Calculated properties

Q: What does r2SCAN shifted to the HSE06 gap give for dicalcium stannate (Cmce)?
A: The refractive index at long wavelengths is 1.85, the electronic permittivity is 3.42, the refractive index at 589 nm is 1.88, the birefringence at long wavelengths is 0.048, the birefringence at 589 nm is 0.049 and the Abbe number is 40.

Q: What does r2SCAN+rVV10 shifted to the HSE06 gap give for NH4F (P-43m)?
A: The refractive index at long wavelengths is 1.52, the electronic permittivity is 2.31, the refractive index at 589 nm is 1.53, the Abbe number is 100, the onset of direct absorption at 1 per μm is 8.93 eV and the theoretical onset above band gap is 0.00 eV.
As measured, NH4F (solid, P63mc) has a refractive index of 1.312 (extrapolated to infinite wavelength).

Q: What does r2SCAN shifted to the HSE06 gap give for Lu2O2Se (P63/mmc)?
A: The refractive index at long wavelengths is 2.29, the electronic permittivity is 5.25, the refractive index at 589 nm is 2.36, the birefringence at long wavelengths is 0.036, the birefringence at 589 nm is 0.036 and the Abbe number is 25.

Task: estimate the r2SCAN shifted to the HSE06 gap+SOC result for Cu2TeCl6 (R-3).
Answer: refractive index at long wavelengths 2.37, electronic permittivity 5.63, refractive index at 589 nm 2.73, birefringence at long wavelengths 0.270, birefringence at 589 nm 0.453 and onset of direct absorption at 1 per μm 2.48 eV

Q: What does r2SCAN+rVV10 shifted to the HSE06 gap give for C8H20N10Ni (P21/c)?
A: The refractive index at long wavelengths is 1.71, the electronic permittivity is 2.92, the refractive index at 589 nm is 1.73, the birefringence at long wavelengths is 0.114, the birefringence at 589 nm is 0.121 and the Abbe number is 40.

Task: estimate the r2SCAN shifted to the HSE06 gap result for Na2Tm2B2TeO10 (P21/c).
Answer: refractive index at long wavelengths 1.75, electronic permittivity 3.06, refractive index at 589 nm 1.77, birefringence at long wavelengths 0.018, birefringence at 589 nm 0.019 and Abbe number 52

Q: What does r2SCAN+rVV10 shifted to the HSE06 gap give for LiAg2SbSe4 (I-4)?
A: The refractive index at long wavelengths is 2.84, the electronic permittivity is 8.09, the refractive index at 589 nm is 3.13, the birefringence at long wavelengths is 0.010, the birefringence at 589 nm is 0.049 and the onset of direct absorption at 1 per μm is 1.26 eV.

Q: What does r2SCAN shifted to the HSE06 gap give for RbBrF2 (P63/mmc)?
A: The refractive index at long wavelengths is 1.51, the electronic permittivity is 2.28, the refractive index at 589 nm is 1.53, the birefringence at long wavelengths is 0.307, the birefringence at 589 nm is 0.331 and the Abbe number is 41.

Q: What does r2SCAN+rVV10 shifted to the HSE06 gap give for tellurium(IV) bromide (C2/c)?
A: The refractive index at long wavelengths is 2.45, the electronic permittivity is 5.98, the refractive index at 589 nm is 2.71, the birefringence at long wavelengths is 0.150, the birefringence at 589 nm is 0.227 and the Abbe number is 6.3.

Q: What does r2SCAN shifted to the HSE06 gap+SOC give for FrPbI2Br (P4/mmm)?
A: The refractive index at long wavelengths is 2.47, the electronic permittivity is 6.08, the refractive index at 589 nm is 2.74, the birefringence at long wavelengths is 0.277, the birefringence at 589 nm is 0.366 and the onset of direct absorption at 1 per μm is 0.80 eV.

Q: What does r2SCAN shifted to the HSE06 gap give for Ba2CePtO6 (Fm-3m)?
A: The refractive index at long wavelengths is 2.28, the electronic permittivity is 5.19, the refractive index at 589 nm is 2.38, the Abbe number is 15, the onset of direct absorption at 1 per μm is 3.45 eV and the theoretical onset above band gap is 0.29 eV.

Q: What does r2SCAN shifted to the HSE06 gap give for TlBaO2Br (Cmcm)?
A: The refractive index at long wavelengths is 2.02, the electronic permittivity is 4.07, the refractive index at 589 nm is 2.07, the birefringence at long wavelengths is 0.215, the birefringence at 589 nm is 0.234 and the Abbe number is 26.